Simulation summary

Boltzmann equation in the hybrid HSE06 run on trigonal ordered Ga₀.₂₅Al₀.₇₅P [P3m1], temperature: 300, grain: 20 finished: mean lattice thermal conductivity at 300 K by the Boltzmann equation in HSE06 = 55.95 W/(m K), lattice thermal conductivity in its worst direction at 300 K by the Boltzmann equation in HSE06 = 38.31 W/(m K), ratio of the best direction's lattice thermal conductivity to the worst's at 300 K by the Boltzmann equation in HSE06 = 1.69, mean width of the phonons, as a share of their frequency, at 300 K by the Boltzmann equation in HSE06 = 0.42 %, share of the lattice thermal conductivity that is tunnelling between modes at 300 K by the Boltzmann equation in HSE06 = 0.14 %, mean lattice thermal conductivity in HSE06 at 300 K in grains of 20 nm = 8 W/(m K)
r²SCAN, of the electrons alone, at long wavelengths run on NaLi3Be2F8 [Pmma] finished: birefringence = 0.004, refractive index = 1.366
r²SCAN+rVV10 run on WBSe3 [P-3m1] finished: shear modulus = 38 GPa, Young's modulus = 92 GPa
Boltzmann equation in r²SCAN+U run on tetragonal Ag₂BiNi₂V₂O₈(AsO₄) [I4₁/acd], temperature: 150 (remark: without scattering by spins) finished: mean lattice thermal conductivity at 150 K by the Boltzmann equation in r2SCAN+U = 1.30 W/(m K), lattice thermal conductivity in its worst direction at 150 K by the Boltzmann equation in r2SCAN+U = 1.20 W/(m K), ratio of the best direction's lattice thermal conductivity to the worst's at 150 K by the Boltzmann equation in r2SCAN+U = 1.13
HSE run on CsKGa2O4 [Pbca] finished: theoretical least direct gap = 4.76 eV
r²SCAN+U run on monoclinic YCu₂O₄ [C2/c] finished: largest atomic moment = 0.64 μB, magnetisation = 0.00 T, lead of parallel spins over the best other order = -2 meV per magnetic atom
r²SCAN+U with independent particles and r²SCAN+U's gap, at long wavelengths run on orthorhombic NbMoO₄ [P2₁2₁2₁], gap: own, wavelength: 589, thickness: 30 finished: long-wave refractive index by independent particles = 2.58, long-wave birefringence by independent particles = 0.068
r²SCAN+rVV10 run on orthorhombic GeAs₂S [Pmn2₁] finished: density = 4.72 g/cm³, energy above competing phases = 53 meV/atom, cohesive energy = 3.45 eV/atom
HSE run on cuspidine-type Gd₄Ga₂O₉ finished: theoretical least direct gap = 5.23 eV, theoretical band gap with spin-orbit coupling = 5.21 eV
r²SCAN+rVV10 run on monoclinic MgGaGeAs₃ [Cc] finished: formation energy = -0.36 eV/atom
r²SCAN, of the electrons alone, at long wavelengths run on ScGaAs2 [Pmc21] finished: birefringence = 0.164, refractive index = 3.214
HSE run on cubic LiIn₅S₈ [F-43m] finished: net magnetic moment = 0.00 μB/atom
r²SCAN run on monoclinic Rh₆Sn₅Bi [P2₁/m] finished: formation energy = -0.44 eV/atom
r²SCAN run on tetragonal Ag₂Zn₃ThTe₂O₁₂ [I4₁/acd], (112) face finished: surface energy = 1.26 J/m2
r²SCAN run on orthorhombic ZnAl₂GeN₄ [Pmn2₁] finished: density = 4.73 g/cm³, energy above competing phases = -3 meV/atom, cohesive energy = 4.95 eV/atom
r²SCAN run on rhombohedral Hf₄CN₃ [R-3m] finished: density = 13.47 g/cm³, energy above competing phases = 39 meV/atom, cohesive energy = 7.63 eV/atom, states at Fermi level = 0.24 per eV per atom
HSE run on trigonal CsNdSb₄O₁₂ [P-31m] (remark: 4f levels left out) finished: theoretical band gap = 4.83 eV
r²SCANh run on Li5Sc4NbRh4CdSn5 [I-4] finished: electronic permittivity = 21.86, lowest optical vibration at Γ = 84 cm⁻¹, highest vibration at Γ, with the longitudinal shift = 420 cm⁻¹
r²SCAN run on trigonal Hf₃Zr₂C₂ [P3m1] finished: density = 10.14 g/cm³, energy above competing phases = 36 meV/atom, cohesive energy = 7.19 eV/atom, states at Fermi level = 0.48 per eV per atom
HSE run on tetragonal NaFeAlH₆ [P4₂/mmc] finished: theoretical band gap = 2.96 eV
a model fitted to full electron-phonon transport (PBEsol, on bands fitted to HSE06's, with spin-orbit coupling) run on LiNbRhIn [F-43m], carriers: holes finished: best power factor with holes, as a mean over directions, by a model fitted to full matrix elements = 64 μW/(cm K²)
r²SCAN run on tetragonal LiAlSiS₄ [I-4], anion: S finished: energy of hydrolysis to H2S = -1.23 eV per H₂O
r²SCAN run on Y3Al3Cr2O12 [Ia-3d] finished: bulk modulus = 184 GPa
r²SCAN run on Ta3Ru2 [R-3m] finished: shear modulus = 100 GPa, Young's modulus = 265 GPa